At the Boltzmann equation in r2SCAN+rVV10, with O's mass set to 300 level, trigonal Tm2PtO2Se2Cl2 (P-3m1) (temperature: 300, mass of: O, mass: 300.0) shows a mean lattice thermal conductivity at 300 K by the Boltzmann equation in r2SCAN, with one element's mass changed of 21.78 W/(m K), a lattice thermal conductivity in its best direction at 300 K by the Boltzmann equation in r2SCAN, with one element's mass changed of 32.42 W/(m K), a lattice thermal conductivity in its worst direction at 300 K by the Boltzmann equation in r2SCAN, with one element's mass changed of 0.49 W/(m K), a ratio of the best direction's lattice thermal conductivity to the worst's at 300 K by the Boltzmann equation in r2SCAN, with one element's mass changed of 65.51, a mean lattice thermal conductivity with one isotope of each element at 300 K by the Boltzmann equation in r2SCAN, with one element's mass changed of 22.81 W/(m K) and a mean width of the phonons, as a share of their frequency, at 300 K by the Boltzmann equation in r2SCAN, with one element's mass changed of 0.9 %.
At the Boltzmann equation in r2SCAN, with Ca's mass set to 169 level, monoclinic Ca3UO6 (P21/c) (temperature: 300, mass of: Ca, mass: 169.0) shows a mean lattice thermal conductivity at 300 K by the Boltzmann equation in r2SCAN, with one element's mass changed of 1.24 W/(m K), a lattice thermal conductivity in its best direction at 300 K by the Boltzmann equation in r2SCAN, with one element's mass changed of 1.32 W/(m K), a lattice thermal conductivity in its worst direction at 300 K by the Boltzmann equation in r2SCAN, with one element's mass changed of 1.15 W/(m K), a ratio of the best direction's lattice thermal conductivity to the worst's at 300 K by the Boltzmann equation in r2SCAN, with one element's mass changed of 1.15, a mean lattice thermal conductivity with one isotope of each element at 300 K by the Boltzmann equation in r2SCAN, with one element's mass changed of 1.24 W/(m K) and a mean width of the phonons, as a share of their frequency, at 300 K by the Boltzmann equation in r2SCAN, with one element's mass changed of 7.2 %.
According to Boltzmann equation in r2SCAN, with Mg's mass set to 65.4, Mg2VN3 (Cmc21) (temperature: 300, grain: 20, mass of: Mg, mass: 65.4) has a mean lattice thermal conductivity at 300 K by the Boltzmann equation in r2SCAN, with one element's mass changed of 21.14 W/(m K), a lattice thermal conductivity in its best direction at 300 K by the Boltzmann equation in r2SCAN, with one element's mass changed of 22.12 W/(m K), a lattice thermal conductivity in its worst direction at 300 K by the Boltzmann equation in r2SCAN, with one element's mass changed of 19.48 W/(m K), a ratio of the best direction's lattice thermal conductivity to the worst's at 300 K by the Boltzmann equation in r2SCAN, with one element's mass changed of 1.14, a mean lattice thermal conductivity with one isotope of each element at 300 K by the Boltzmann equation in r2SCAN, with one element's mass changed of 22.19 W/(m K) and a mean width of the phonons, as a share of their frequency, at 300 K by the Boltzmann equation in r2SCAN, with one element's mass changed of 1.1 %.
At the Boltzmann equation in r2SCAN, with P's mass set to 75 level, monoclinic OsPTe (P21/c) (temperature: 300, mass of: P, mass: 75.0) shows a mean lattice thermal conductivity at 300 K by the Boltzmann equation in r2SCAN, with one element's mass changed of 25.74 W/(m K), a lattice thermal conductivity in its best direction at 300 K by the Boltzmann equation in r2SCAN, with one element's mass changed of 28.46 W/(m K), a lattice thermal conductivity in its worst direction at 300 K by the Boltzmann equation in r2SCAN, with one element's mass changed of 23.24 W/(m K), a ratio of the best direction's lattice thermal conductivity to the worst's at 300 K by the Boltzmann equation in r2SCAN, with one element's mass changed of 1.22, a mean lattice thermal conductivity with one isotope of each element at 300 K by the Boltzmann equation in r2SCAN, with one element's mass changed of 27.59 W/(m K) and a mean width of the phonons, as a share of their frequency, at 300 K by the Boltzmann equation in r2SCAN, with one element's mass changed of 0.2 %.